Relaxed structures from a DFT study of one Cs atom on free-standing monolayer 1H-MoS2 with three empty S columns about one ring

They can include metastable forms and reference structures, such as a clean host or a free molecule. Learned potentials proposed many of the starting structures, and made any amorphous part.

A slab (CsMo27S48, net moment 1 μB), relaxed in r2SCAN+rVV10:
76
Lattice="14.2758 8.2421 0 -14.2758 8.2421 0 0 0 17" pbc="T T F"
S -0.028 3.32 5.904
S -11.315 6.532 5.913
S 11.388 6.606 5.904
S 3.11 3.53 5.967
S -3.142 3.566 5.955
S -6.362 3.672 5.968
S 6.355 3.671 5.971
S -1.578 6.324 5.974
S 1.568 6.306 5.976
S -7.992 6.441 5.972
S -4.762 6.404 5.967
S 4.758 6.384 5.97
S 8.011 6.447 5.975
S -0.002 9.144 5.971
S -9.647 9.167 5.966
S -6.354 9.182 5.971
S -3.151 9.172 5.97
S 3.147 9.153 5.971
S 6.349 9.164 5.967
S 9.617 9.18 5.955
S 4.702 11.941 5.972
S -4.677 11.973 5.976
S -1.502 12.025 5.967
S 1.514 12.011 5.966
Mo -0.17 1.583 7.46
Mo -3.052 1.763 7.499
Mo -1.564 4.43 7.506
Mo 1.538 4.408 7.505
Mo 4.737 4.537 7.514
Mo -7.969 4.6 7.515
Mo -4.754 4.556 7.514
Mo 7.977 4.609 7.514
Mo -6.366 7.338 7.517
Mo -3.16 7.305 7.516
Mo -0.003 7.271 7.514
Mo 3.154 7.287 7.516
Mo 6.37 7.326 7.516
Mo -9.633 7.355 7.51
Mo 9.659 7.382 7.506
Mo 12.823 7.597 7.46
Mo -11.283 9.952 7.499
Mo -7.97 10.079 7.515
Mo -4.735 10.109 7.516
Mo -1.561 10.112 7.514
Mo 1.562 10.104 7.514
Mo 4.738 10.086 7.517
Mo 7.953 10.08 7.514
Mo -3.048 12.948 7.506
Mo 3.09 12.905 7.51
Mo 0.016 13.035 7.499
Mo 1.479 15.627 7.477
S 3.101 3.523 9.046
S 1.565 6.297 9.048
S -9.657 9.167 9.048
S -4.671 11.98 9.048
S -1.5 12.035 9.046
S 1.509 12.02 9.049
S -0.03 3.271 9.076
S -3.134 3.558 9.057
S -6.36 3.672 9.061
S 6.355 3.672 9.058
S -1.576 6.315 9.051
S -7.998 6.443 9.056
S -4.762 6.401 9.064
S 4.757 6.382 9.061
S 8.019 6.449 9.05
S -11.345 6.549 9.085
S 11.43 6.632 9.076
S -0.002 9.144 9.058
S -6.356 9.183 9.061
S -3.149 9.173 9.061
S 3.145 9.154 9.061
S 6.351 9.164 9.064
S 9.628 9.177 9.057
S 4.697 11.946 9.057
Cs -14.219 8.218 11.096

A slab (CsMo27S48, net moment 1 μB), relaxed in r2SCAN+rVV10:
76
Lattice="14.2758 8.2421 0 -14.2758 8.2421 0 0 0 17" pbc="T T F"
S -11.33 6.582 5.847
S 11.329 6.584 5.847
S -0.001 3.286 5.855
S -3.124 3.539 5.897
S 3.122 3.538 5.898
S -6.356 3.674 5.898
S 6.354 3.674 5.898
S -1.569 6.306 5.909
S 1.567 6.306 5.909
S -7.987 6.446 5.9
S -4.751 6.394 5.897
S 4.749 6.393 5.897
S 7.985 6.446 5.9
S -0.001 9.149 5.9
S -9.62 9.176 5.896
S -6.344 9.176 5.897
S -3.144 9.167 5.899
S 3.142 9.166 5.899
S 6.343 9.175 5.897
S 9.618 9.176 5.895
S -4.695 11.964 5.901
S -1.513 12.037 5.891
S 1.512 12.036 5.891
S 4.694 11.963 5.901
Mo -0.003 1.578 7.441
Mo -1.551 4.407 7.445
Mo 1.549 4.407 7.445
Mo -4.742 4.546 7.444
Mo 4.74 4.545 7.445
Mo -7.966 4.608 7.443
Mo 7.965 4.608 7.443
Mo -6.357 7.334 7.445
Mo -3.152 7.297 7.445
Mo -0.001 7.272 7.445
Mo 3.15 7.297 7.445
Mo 6.355 7.333 7.445
Mo -9.62 7.368 7.443
Mo 9.618 7.369 7.443
Mo -12.761 7.519 7.417
Mo 12.761 7.521 7.416
Mo -11.238 9.968 7.441
Mo 11.235 9.968 7.441
Mo -7.953 10.083 7.445
Mo -4.732 10.103 7.443
Mo -1.558 10.119 7.44
Mo 1.557 10.119 7.44
Mo 4.731 10.102 7.444
Mo 7.951 10.083 7.444
Mo -3.081 12.937 7.434
Mo 3.081 12.936 7.434
Mo 0 13.069 7.415
S -0.001 3.285 9.031
S -3.124 3.536 8.988
S 3.122 3.536 8.988
S -6.357 3.674 8.99
S 6.356 3.675 8.99
S -1.569 6.305 8.98
S 1.567 6.305 8.98
S -7.989 6.445 8.987
S -4.751 6.393 8.992
S 4.749 6.393 8.992
S 7.987 6.445 8.987
S -11.347 6.592 9.015
S 11.347 6.593 9.015
S -9.621 9.175 8.989
S -6.343 9.177 8.991
S -3.142 9.17 8.987
S -0.001 9.151 8.984
S 3.14 9.169 8.987
S 6.342 9.177 8.991
S 9.619 9.176 8.989
S -4.689 11.968 8.979
S -1.505 12.05 8.969
S 1.504 12.049 8.969
S 4.689 11.967 8.98
Cs -0.001 14.557 11.153
